DFT results

| Formula | Space group | System | Theory | Remark | Solute–vacancy binding energy (positive = attractive) [eV] |
|---|---|---|---|---|---|
| Ru2Al3 | I4/mmm | Na migration by the vacancy mechanism, on Al's site, paired with a vacancy of Al | RPBE on r²SCAN geometries | not checked against measurements | 0.30 |
| hexagonal molybdenum monocarbide | P-6m2, no. 187 | nickel diffusion via vacancies, on the Mo sublattice, in a pair with one Mo vacancy | optB86b-vdW on r²SCAN geometries | not checked against measurements | 0.39 |
| RuAl | Pm-3m | Pd migration by the vacancy mechanism, starting from Pd on Al's site and a vacancy of Al, whose lowest pair has Pd moved to Ru's site | PBEsol on r²SCAN geometries | not checked against measurements; a structure wasn't relaxed in its final electronic state; a lower, disordered structure isn't counted; the vacancy wasn't relaxed in its final electronic state | 0.42 |
| TaB2 | P6/mmm | Pt migration by the vacancy mechanism, on Ta's site, paired with a vacancy of Ta | RPBE on r²SCAN geometries | not checked against measurements | 0.51 |
| PtAl2 | Fm-3m | Sn migration by the vacancy mechanism, on Al's site, paired with a vacancy of Al | optB86b-vdW on r²SCAN geometries | not checked against measurements | 0.24 |
| orthorhombic titanium disilicide | Cmcm, no. 63 | nickel diffusion via vacancies, replacing titanium, paired with a titanium vacancy, with a < c < b | RPBE on r²SCAN geometries | not checked against measurements | 0.07 |
| tetragonal niobium trialuminide | I4/mmm, no. 139 | molybdenum diffusion via vacancies, begun from Mo on an Al site and an Al vacancy, lowest pair configuration with Mo relocated to an Nb site | RPBE on r²SCAN geometries | not checked against measurements; the host rearranges differently round the pair and the lone vacancy | 0.90 |
| cubic zirconium carbide | Fm-3m, no. 225 | silver diffusion via vacancies, on the Zr sublattice, in a pair with one Zr vacancy | optB86b-vdW on r²SCAN geometries | not checked against measurements; a lower resting form isn't counted | 3.11 |
| hexagonal tantalum nitride | P-62m, no. 189 | hafnium diffusion via vacancies, on the Ta sublattice, in a pair with one Ta vacancy | r2SCAN meta-GGA | not checked against measurements; may not be converged with the cell's size | -0.21 |
| hexagonal zirconium diboride | P6/mmm, no. 191 | antimony diffusion via vacancies, on the Zr sublattice, in a pair with one Zr vacancy | r2SCAN meta-GGA | not checked against measurements; may not be converged with the cell's size | 0.71 |
| hexagonal vanadium nitride | P-6m2, no. 187 | palladium diffusion via vacancies, substituting for V, as a complex with a vacant V site | optB86b-vdW on r²SCAN geometries | not checked against measurements; a structure wasn't relaxed in its final electronic state | 0.75 |
| hexagonal pentatitanium trisilicide | P6_3/mcm, no. 193 | antimony diffusion via vacancies, begun from Sb on an Ti site and an Ti vacancy, lowest pair configuration with Sb relocated to an Si site | optB86b-vdW on r²SCAN geometries | not checked against measurements; the host rearranges differently round the pair and the lone vacancy | 0.41 |
| cubic cobalt disilicide | Fm-3m, no. 225 | bismuth diffusion via vacancies, on the Si sublattice, in a pair with one Si vacancy | r2SCAN meta-GGA | not checked against measurements; the host rearranges differently round the pair and the lone vacancy | 1.41 |
| hexagonal titanium silicon carbide | P6_3/mmc, no. 194 | calcium diffusion via vacancies, on the Si sublattice, in a pair with one Si vacancy | RPBE on r²SCAN geometries | not checked against measurements | -0.08 |
| V2AlC | P63/mmc | Na migration by the vacancy mechanism, on Al's site, paired with a vacancy of Al | optB86b-vdW on r²SCAN geometries | not checked against measurements | -0.07 |
| Ni2Al3 | P-3m1 | Ti migration by the vacancy mechanism, on Al's site, paired with a vacancy of Al | r2SCAN meta-GGA | not checked against measurements | 0.18 |